{"compound": "Ca2NiPtP2", "space_group": "Pmc21", "method": "r2SCAN", "density [g/cm³]": 5.87, "energy above competing phases [meV/atom]": 7, "cohesive energy [eV/atom]": 4.70}
{"compound": "TlBiF4(001)", "space_group": "P21/m", "method": "r²SCAN+rVV10", "semilocal electron affinity [eV]": 2.19, "semilocal ionisation energy [eV]": 6.25}
{"compound": "K2CuAs", "space_group": "Cmcm", "method": "r2SCAN", "volume [Å³/atom]": 27.7}
{"compound": "Co3NiSi8", "space_group": "Pm-3m", "system": "dilute-limit Ga incorporation", "method": "r2SCAN", "heat of solution of Ga [eV]": 0.33, "heat of solution of Ga at saturation [eV]": 0.46, "change of volume by one atom of Ga [Å³]": 3.3}
{"compound": "La4Sb2O(112)", "space_group": "I4/mmm", "method": "r2SCAN", "remark": "on (112), next to La", "barrier to splitting adsorbed NH3 in r2SCAN [eV]": 0.66, "energy of NH3's fragments side by side in r2SCAN [eV]": -2.16, "transition-state energy for splitting NH3 in r2SCAN [eV]": -0.213}
{"compound": "GaMo4Se4S4", "space_group": "F-43m", "method": "r2SCAN", "remark": "the magnetic order is undecided", "largest atomic moment [μB]": 0.18, "magnetisation [T]": 0.05, "lead of parallel spins over the best other order [meV per magnetic atom]": 1}
{"compound": "UCo3Si2", "space_group": "C2/m", "method": "r²SCAN+rVV10", "remark": "the magnetic order is undecided", "largest atomic moment [μB]": 1.76, "magnetisation [T]": 0.15, "size of the spin polarisation at Fermi level [%]": 12}
{"compound": "Cr2AlC MAX phase", "expt.": "linear thermal expansion coefficient = 13.3 10⁻⁶/K (211 MAX phase, polycrystal, dilatometry)", "method": "r2SCAN", "mean linear thermal expansion at 300 K in the full quasi-harmonic approximation by r2SCAN [10⁻⁶/K]": 9.7, "share of the positive part of the expansion at 300 K that modes with a negative Grüneisen parameter cancel, by r2SCAN [%]": 0.00}
{"compound": "Mg2CdZnSe4", "space_group": "I-42m", "system": "neutral V_Se defect, Se-rich conditions", "method": "r²SCAN+rVV10", "formation energy [eV]": 3.69}
{"compound": "CaGeSe2", "space_group": "P21/c", "method": "r²SCAN+rVV10", "calculated least direct gap [eV]": 1.13}
{"compound": "Ti5MoN6", "space_group": "C2/m", "method": "r2SCAN", "net magnetic moment [μB/atom]": 0.00}
{"compound": "RaNb2O6(111)", "space_group": "P21/c", "method": "r2SCAN", "surface energy [J/m2]": 0.91}